First-principles data

Sc₂GaAlO₆ (R3); PW91; mean electron effective mass: 0.61 m_e
ordered Ge₀.₂₅Si₀.₇₅O₂ (P2/m), V_Si× (site 1 of 2), 48-atom simulation cell, with respect to the elemental phases; DFT (PBE) (remark: doubtful: it includes the strain energy of another functional's geometry); formation energy: 13.72 eV